First-principles data

When K$_{2}$HfHF$_{5}$ (Amm2, #38) (under 16 GPa) is calculated with HSE, the a-axis length is 3.202 Å, the b-axis length is 10.36 Å, the unit-cell edge length c is 6.111 Å, the ρ is 5.779 g/cm³, the average nearest-neighbour interatomic distance is 2.135 Å and the minimum distance from F to its nearest neighbors is 2.042 Å. When Mn$_{23}$C$_{6}$ (Fm$\bar{3}$m, #225) (under 1.5 GPa) is calculated with GGA-PBEsol (remark: doubtful), the a-axis length is 10.22 Å, the ρ is 8.302 g/cm³ and the average nearest-neighbour interatomic distance is 2.066 Å. Experimentally, Mn23C6 (Fm-3m) at ambient pressure has a density of 7.53 g/cm³ (X-ray density). Experimentally, Mn23C6 (complex fcc, Fm-3m) at ambient pressure has a = 10.585 Å. When Al$_{2}$B$_{2}$P$_{3}$Sb (R3m, #160) is calculated with r²SCAN, the a-axis length is 3.668 Å, the unit-cell edge length c is 36.57 Å, the ρ is 3.393 g/cm³ and the average nearest-neighbour interatomic distance is 2.125 Å. We ran r²SCAN+rVV10 on SnGeSTe (Pm, #6) (uniaxial [010] strain of +1.5%) and found that its a-axis length is 4.638 Å, its b-axis length is 4.085 Å, its unit-cell edge length c is 11.24 Å, its ρ is 5.473 g/cm³, its average nearest-neighbour interatomic distance is 2.633 Å and its minimum distance from Te to its nearest neighbors is 2.739 Å. When SrPdIn$_{3}$Ga (Cm, #8) (uniaxial [010] strain of -1.5%) is calculated with r²SCAN, the a-axis length is 16.96 Å, the b-axis length is 4.476 Å, the unit-cell edge length c is 7.372 Å, the ρ is 7.218 g/cm³, the average nearest-neighbour interatomic distance is 2.820 Å and the minimum distance from Pd to its nearest neighbors is 2.536 Å. We ran HSE on AgGaS$_{2}$ (P3m1, #156) (uniaxial [11$\bar{2}$0] strain of +3%) and found that its a-axis length is 3.569 Å, its unit-cell edge length c is 6.830 Å, its ρ is 5.220 g/cm³, its average nearest-neighbour interatomic distance is 2.398 Å, its minimum distance from Ag to its nearest neighbors is 2.443 Å and its distance from Ag to its farthest first-shell neighbor is 2.881 Å. As measured, unstrained AgGaS2 (chalcopyrite, I-42d) has a density of 4.72 g/cm³ (X-ray). We ran r²SCAN on Ag$_{2}$SiTe$_{3}$ (Imm2, #44) (uniaxial [100] strain of -0.75%) and found that its a-axis length is 4.334 Å, its b-axis length is 13.08 Å, its unit-cell edge length c is 6.434 Å, its ρ is 5.706 g/cm³, its average nearest-neighbour interatomic distance is 2.610 Å and its minimum distance from Te to its nearest neighbors is 2.496 Å. When C2H9N4O4As (Cc) is calculated with r²SCAN+D3(BJ), the a-axis length is 6.637 Å, the unit-cell edge length c is 16.40 Å, the ρ is 2.091 g/cm³, the average nearest-neighbour interatomic distance is 1.162 Å, the β (conventional cell) is 96.57 ° and the minimum distance from N to its nearest neighbors is 1.012 Å.